Simulation summary

| crystal | symmetry | system | method | theoretical E_gap [eV] | experiment |
|---|---|---|---|---|---|
| Cs2TeO2F4 | I4/mmm, no. 139 | at 4 gigapascals | HSE06 | 5.3 | - |
| Sc2Rh4PbAl | P4/mmm, no. 123 | - | HSE06 | 0.0 | - |
| MoRu4Co3 | Cmm2, no. 35 | at 4.5 gigapascals | OFR2 | 0.0 | - |
| Ba2C2I | C2/c | - | HSE06 | 0.0 | - |
| LaPtNiIn2 | P4/nmm | - | PBEsol+DMFT | 0.0 | - |
| Pt2NiCuAl6 | Amm2 | - | HSE06 | 0.0 | - |
| Sc2Cr2CSi2 | C2/m | - | mBEEF | 0.0 | - |
| MnVSe3 | P2_1/m, no. 11 | (001)-plane biaxial strain: +1.5% | HSE12s | 0.0 | - |
| Hf4CN2 | P-1, no. 2 | - | HSE06 | 0.0 | - |
| Mg2ScCrO6 | C2/m, no. 12 | in the unit cell of Mg2ScMoO6 | PBEsol+DMFT | 0.0 | - |
| Pt2SnSi2 | P63/mmc | - | LDA | 0.0 | - |
| YRu3AlSn | P6_3/mmc, no. 194 | - | PBEsol+DMFT | 0.0 | - |
| Co3Si | P6_3/mmc, no. 194 | uniaxially strained by -3% along [1-100] | PBEsol+DMFT | 0.0 | unstrained Co3Si (phase not stated): band gap = 0 eV (metallic, no gap) |
| Ni5Cu4In2Sb | P3m1, no. 156 | - | vdW-DF | 0.0 | - |
| InAl5AsSb5 | P3m1 | - | LDA | 0.0 | - |
| Ba4BiTe2Br | I4/mmm, no. 139 | - | WC | 0.4 | - |